Simulation summary

crystal  space group  system  method  remark  shortest Na–P distance around Na (×4) [Å]  Na–P bond-stretching stiffness for each of the 4 P atoms closest to Na [eV/Å²]
zincblende aluminum phosphide  F-43m  sodium substitutional on aluminum (Na_{Al}), defect charge of -2  DFT-HSE06  its small supercell probably lowers the symmetry  2.57  4.1